Ba2TeO5 (C2)
functional: r2SCAN meta-GGA
highest polar longitudinal frequency: 753 cm-1

CuScZrSe4 (Imma), at 600 K
functional: r2SCAN meta-GGA
cubic forces at classical thermal displacements percent of harmonic: 29
four phonon percent of heat carrying phonons scattering: 13
tunnelling percent of conductivity: 15

TlSbF4 (P21/c)
functional: r2SCAN meta-GGA
isochoric specific heat at 298 K: 0.336 J/(g K)

hexagonal Pr2O3
functional: r2SCAN meta-GGA
rms displacement along one axis at 0 K (Pr): 0.033 Å
rms displacement along one axis at 0 K (O): 0.059 Å